diamond-cubic Ge (space group Fd-3m), interstitial Au, charge +1 / PBEsol (partly with r²SCAN force constants) + T-matrix (remark: not checked against measurements; the host's gap nearly or wholly closes in this functional; rough, as an atom is too loosely held to be harmonic; sensitive to a small gap between the defect's levels) / resonant phonon-scattering frequency: 0.71 THz
tin at the coincidence-lattice interface of copper (111) with the tantalum-terminated (0001) face of WC-type TaN, one solute atom per 0.66 nm², matched at 4:3 surface cells, rotated by 30°, TaN strained by -0.6% and -0.6% / DFT (r2SCAN) (remark: this method missed its lab check; an idealized interface, with no sites tried inside the TaN; the host has moments that may be an artifact; the conductor would break within itself first) / Rice-Wang change in the work of separation per solute atom (negative if embrittling) (solute on the Cu fracture surface): -1.41 eV / change in the work of separation per area (solute on the Cu fracture surface): -0.34 J/m²